{"formula": "Hf2TeBr2", "sg": "No. 194", "xc": "r²SCAN", "density [g/cm³]": 8.54, "energy above competing phases [meV/atom]": 89, "cohesive energy [eV/atom]": 4.59, "states at Fermi level [per eV per atom]": 0.04}
{"formula": "Sc3CoC4", "sg": "Immm", "xc": "r²SCAN", "density [g/cm³]": 4.55, "energy above competing phases [meV/atom]": -50, "cohesive energy [eV/atom]": 6.43, "states at Fermi level [per eV per atom]": 0.26}
{"formula": "SrSnTa2O8", "sg": "C2/c", "case": "no spin", "xc": "r²SCAN+rVV10", "density [g/cm³]": 7.66, "cohesive energy [eV/atom]": 6.70}
{"formula": "La7B", "sg": "No. 194", "xc": "r²SCAN", "density [g/cm³]": 5.72, "cohesive energy [eV/atom]": 4.16, "states at Fermi level [per eV per atom]": 1.00}
{"formula": "Sc3InSe6", "sg": "No. 187", "xc": "r²SCAN+rVV10", "density [g/cm³]": 4.58, "energy above competing phases [meV/atom]": 222, "cohesive energy [eV/atom]": 4.58}
{"formula": "Sc2FeRh4AlB2", "sg": "Pmc21", "xc": "r²SCAN", "density [g/cm³]": 7.82, "energy above competing phases [meV/atom]": 82, "cohesive energy [eV/atom]": 5.88, "states at Fermi level [per eV per atom]": 0.30}
{"formula": "V2AlAs3", "sg": "P63/mcm", "xc": "r²SCAN+rVV10", "density [g/cm³]": 5.71, "energy above competing phases [meV/atom]": 170, "cohesive energy [eV/atom]": 4.28, "states at Fermi level [per eV per atom]": 0.77}
{"formula": "Lu4O5", "sg": "No. 12", "xc": "r²SCAN+rVV10", "density [g/cm³]": 9.89, "energy above competing phases [meV/atom]": 78, "cohesive energy [eV/atom]": 7.17}